Simulation summary

* Ti3V2C5 (C2/m): DFT-PBEsol cell volume per atom 9.4 Å³ per atom
* ordered Cu2CdSiTe0.5Se3.5 (Cm): DFT-PBEsol cell volume per atom 22.9 Å³ per atom
* Mg6STe4Se (C2): DFT-HSE06 cell volume per atom 23.7 Å³ per atom
* Co4Pt4Ni (I4/mmm): EAM (force field) cell volume per atom 12.6 Å³ per atom
* MgPb2S3 (Immm): DFT-HSE06 cell volume per atom 23.7 Å³ per atom
* Sc2PdCu (P4/mmm): r2SCAN+SOC cell volume per atom 17.4 Å³ per atom
* Mo5B2As (I4/mcm): PET-OMat-S (machine-learned potential) cell volume per atom 12.9 Å³ per atom
* Li2MnBr2Cl2 (Pmm2): DFT-r2SCAN cell volume per atom 21.8 Å³ per atom
* CrRu5 (Cm): PET-OMat-S (machine-learned potential) cell volume per atom 13.5 Å³ per atom
* HfTa2Sn (P2_1/m): DFT-PBEsol cell volume per atom 19.7 Å³ per atom
* V3PtN (C2/m): PET-OMat-S (machine-learned potential) cell volume per atom 12.1 Å³ per atom
* RhPtPd2Ga2 (Pmc2_1): PET-MAD-S 1.6 (machine-learned potential) cell volume per atom 14.4 Å³ per atom
* TaMo5Pt10 (Immm): DFT-HSE06 cell volume per atom 15.2 Å³ per atom
* Sr4Mg4Ga3Sn (Pm): DFT-PBEsol cell volume per atom 27.1 Å³ per atom
* CuNi2AlTe4 (I-4): DFT-PBEsol cell volume per atom 24.5 Å³ per atom
* Zr3Ti2TaN6 (C2/m): DFT-r2SCAN cell volume per atom 10.9 Å³ per atom
* ordered K0.5Na0.5LaSn2O6 (I4/mmm): DFT-r2SCAN cell volume per atom 13.3 Å³ per atom
* ordered Ni3Cu2Al0.5Ga0.5 (C2/m): SevenNet-l3i5 (machine-learned potential) cell volume per atom 11.4 Å³ per atom
* TaMo3C4 (Pm-3m): DFT (LDA) cell volume per atom 10.3 Å³ per atom
* Ba2LiAgCu2As4 (P-4m2): DFT-HSE06 cell volume per atom 21.2 Å³ per atom
* BaIr2 (P4_332): DFT-PBEsol cell volume per atom 25.0 Å³ per atom
* Nb4SnAuC2 (C2/m): DFT-r2SCAN cell volume per atom 15.4 Å³ per atom
* RbVOI4 (C2/m): rev-vdW-DF2 (remark: doubtful) cell volume per atom 31.7 Å³ per atom
* KTlCu2Cl4 (I222): DFT-PBEsol cell volume per atom 25.7 Å³ per atom